[r²SCAN] ScTa₂C₃ (Immm): calculated bandgap energy = 0.00 eV
[HSE06+SOC] GaN/Al₀.₁₈₇₅Ga₀.₈₁₂₅N (substrate: GaN(0001)) (remark: this method failed a lab check: barrier for holes): VBM of GaN relative to Al₀.₁₈₇₅Ga₀.₈₁₂₅N = 0.148 eV
[r2SCAN+rVV10 with HSE06 band edges] 1L Bi₂Te₃/V(100) (remark: the sheet didn't stay whole; this method failed a lab check: a barrier's change between two contacts, against spectra): Φ_Bp = 1.13 eV
[HSE06+SOC] GaN/In₀.₁₂₅Al₀.₁₂₅Ga₀.₇₅N (substrate: GaN(101̄0)) (remark: this method failed a lab check: barrier for holes): VBM of GaN relative to In₀.₁₂₅Al₀.₁₂₅Ga₀.₇₅N = -0.0714 eV